{"formula": "aqueous cleavage of the Hf-O bond of Hf(OH)3-OAl(OH)2(H2O) (a cluster model of doped or mixed HfO2) by F⁻", "case": "explicit solvation by 3 further H2O, 1 mol dm⁻³ etchant, mechanism in which the metal first coordinates the new ligand", "xc": "r2SCAN-D4/SMD//B3LYP-D4", "remark": "this method missed its lab check; includes the metal's uptake of water; the metal may hold too few waters; forms with a further bridge, which can be much lower, were left out", "Gibbs energy change ΔG for forming the prereaction complex from the separated reactants at 25 °C [kJ/mol]": -72.0, "Gibbs energy of activation Δ‡G for TS1 measured from the isolated reactants (formation of the Hf-F bond, 25 °C) [kJ/mol]": -34.1, "intermediate free energy referenced to the free reactants (bond not yet broken, entering group other than water bonded to the metal, 25 °C) [kJ/mol]": -98.3, "G(TS2) − G(separated reactants) for the Hf–O bond-breaking step at 25 °C [kJ/mol]": -49.1, "ΔG of the product complex vs. separated reactants (25 °C) [kJ/mol]": -89.5}